InGaZnO4 (R3m) with Nb on 11.1% of the In sites (1.4×10²¹ cm⁻³), crystal with Ga and Zn in separate layers, periodic array of neutral dopants, at the undoped r2SCAN lattice, site symmetry m, no spin-orbit coupling
functional: LAK on r2SCAN geometries
remark: not checked against measurements; another form is close in energy, and other methods may prefer it
mean energy of the second-lowest minority-spin Nb d level in the conduction band (above the valence band edge): 4.66 eV
bottom of the second-lowest minority-spin Nb d level in the conduction band (above the valence band edge): 4.42 eV
top of the second-lowest minority-spin Nb d level in the conduction band (above the valence band edge): 4.87 eV
filling of the second-lowest minority-spin Nb d level in the conduction band: 0.0 %
share on Nb of the second-lowest minority-spin Nb d level in the conduction band: 58 %

Nb-doped ZnO (P63mc, 2.08% of Zn sites substituted, 8.8×10²⁰ cm⁻³), periodic array of neutral dopants, at the undoped r2SCAN lattice, site symmetry m, no spin-orbit coupling
functional: r2SCAN
remark: not checked against measurements; another form is close in energy, and other methods may prefer it
mean energy of the second-lowest minority-spin Nb d level in the conduction band (above the valence band edge): 3.39 eV
bottom of the second-lowest minority-spin Nb d level in the conduction band (above the valence band edge): 3.36 eV
top of the second-lowest minority-spin Nb d level in the conduction band (above the valence band edge): 3.41 eV
filling of the second-lowest minority-spin Nb d level in the conduction band: 0.0 %
share on Nb of the second-lowest minority-spin Nb d level in the conduction band: 72 %